Computed values

Task: estimate the ωB97M-V/SMD//B3LYP-D4 with no outer waters result for aqueous [Y(C6H6O7)(H2O)5]⁺ (square antiprismatic, singlet, ligand bound by 1 alcohol OH and 2 carboxyl O, protonated at carboxyl O and coordinated alcohol O; ligand, in any protonation state: citrate).
Answer: lowest yttrium–carboxyl oxygen Wiberg bond order 0.40, largest yttrium–carboxyl oxygen Wiberg bond order 0.42, Wiberg bond order from Y to the ligand's alcohol OH 0.28, Y–Ow Wiberg bond index (min) 0.29 and greatest Y–Ow Wiberg index among the water ligands 0.32